Computed values

heavily doped AlSb (F-43m) with 3.12% substitution of Al by Be ([Be] = 5.4×10²⁰ cm⁻³), ordered doping with neutral centers, lattice parameters constrained to undoped r2SCAN+rVV10 values, excluding spin-orbit coupling
functional: LAK on r2SCAN geometries
remark: the same calculation in HSE06 missed its lab check
theoretical doping-induced change in the separation of the host-like conduction and valence band edges: -0.022 eV

SnO2 (P42/mnm) heavily doped with Mn to 1.1×10²¹ cm⁻³ (4.17% substitution of Sn), periodically repeated neutral dopants, lattice constants fixed at the undoped r2SCAN values, no SOC
functional: DFT-r2SCAN
remark: not checked against measurements
theoretical doping-induced change in the separation of the host-like conduction and valence band edges: 0.035 eV

MgZnO2 (Pmc21) with Nb on 6.25% of the Zn sites (1.3×10²¹ cm⁻³), ordered alloy, periodic array of neutral dopants, at the undoped r2SCAN lattice, no spin-orbit coupling
functional: HSE06 on r2SCAN geometries
remark: this method missed its lab check
theoretical doping-induced change in the separation of the host-like conduction and valence band edges: -0.105 eV

InGaZnO4 (R3m) with Br on 6.25% of the O sites (3.1×10²¹ cm⁻³), crystal with Ga and Zn in separate layers, periodic array of neutral dopants, site beside 1 Ga and 3 Zn, at the undoped r2SCAN lattice, site symmetry 3m, no spin-orbit coupling
functional: LAK on r2SCAN geometries
remark: the same calculation in HSE06 missed its lab check; the structure may be peculiar to so small a cell
theoretical doping-induced change in the separation of the host-like conduction and valence band edges: 0.279 eV

ZnSe (F-43m) with Al on 1.56% of the Zn sites (3.4×10²⁰ cm⁻³), periodic array of neutral dopants, at the undoped r2SCAN lattice, no spin-orbit coupling
functional: TASK on r2SCAN geometries
remark: the same calculation in HSE06 missed its lab check
theoretical doping-induced change in the separation of the host-like conduction and valence band edges: -0.023 eV

SnO2 (P42/mnm) heavily doped with I to 1.1×10²¹ cm⁻³ (2.08% substitution of O), neutral dopants repeated periodically, r2SCAN lattice constants of the undoped host, site symmetry m (C_s), SOC neglected
functional: HSE06 on r2SCAN geometries
remark: this method missed its lab check; another form is close in energy, and other methods may prefer it
theoretical doping-induced change in the separation of the host-like conduction and valence band edges: 0.025 eV

InAlP2 (P-4m2) with Si on 1.56% of the P sites (3.4×10²⁰ cm⁻³), ordered alloy, periodic array of neutral dopants, at the undoped r2SCAN lattice, no spin-orbit coupling
functional: LAK on r2SCAN geometries
remark: not checked against measurements; other states lie between the host-like edges
theoretical doping-induced change in the separation of the host-like conduction and valence band edges: -0.026 eV

heavily doped AlP (F-43m) with 1.56% substitution of P by S ([S] = 3.8×10²⁰ cm⁻³), periodically repeated neutral dopants, lattice constants fixed at the undoped r2SCAN values, no SOC
functional: HSE06 on r2SCAN geometries
remark: this method missed its lab check
theoretical doping-induced change in the separation of the host-like conduction and valence band edges: -0.022 eV